According to ωB97X-D3(BJ), gaseous BiH⁻ (doublet, anion of: bismuth monohydride) has a Bi-H distance of 1.807 Å.

At the PBE0-D3(BJ) level, gaseous BiH2(SiH3) shows a Bi-H distance (centre to ligand) of 1.786 Å, a Bi-Si distance (centre to ligand) of 2.657 Å, an intrinsic atomic orbital charge on the central Bi of 0.19 e and a Bader charge on the central Bi of 0.54 e.